DFT results

We ran r²SCAN on a Se atom occupying a Te lattice site (SeTe) (site 1 of 2) in monoclinic Sc5BiTe4 (C2/m) (1 out of 12) and found that its density of states within about 0.4 eV of the Fermi energy is 0.643 states/eV per atom.
When monoclinic VW3Rh8 (C2/m) is calculated with r²SCAN, the density of states within about 0.4 eV of the Fermi energy is 0.801 states/eV per atom.
We ran r²SCAN on Hg substituting for Ga in AgCuInGaTe4 (I-4) (20% Hg) and found that its a-axis length is 6.290 Å, its cell parameter along the c axis is 12.42 Å, its doped-site bond distance d_avg, averaged over the 4 nearest neighbours is 2.812 Å and its atomic volume change ΔΩ/Ω_0 is 0.726 %.
We ran r²SCAN on a neutral Al-on-Ga antisite defect (AlGa) in tetragonal BaZnGa2Al (I-4m2) (supercell of 25 atoms) and found that its density of states within about 0.4 eV of the Fermi energy is 0.319 states/eV per atom.